Calculations on HfSSe (P-3m1, No. 164) with HSE yield a calculated Eg (direct) of 1.831 eV.